Q: What does DFT (r2SCAN) give for N diffusion along the coincidence interface of Cu(111) with bcc Ta(110) (matched at 14:10 surface cells, rotated by 10.2°, Ta strained by 3.1% and -2.7%) (remark: this method missed its lab check; an idealized interface; the defect probably lies lower away from the interface)?
A: The E(substitutional N) − E(most stable N state there) is 0.77 eV and the energy of the N interstitial relative to the lowest-energy N configuration there is 0.00 eV.

Task: estimate the RPBE result for nitrogen diffusion along the Σ5 (310)[001] symmetric tilt grain boundary in fcc copper (remark: the same calculation in r2SCAN missed its lab check).
Answer: E(substitutional N) − E(most stable N state there) 0.79 eV and energy of the N interstitial relative to the lowest-energy N configuration there 0.00 eV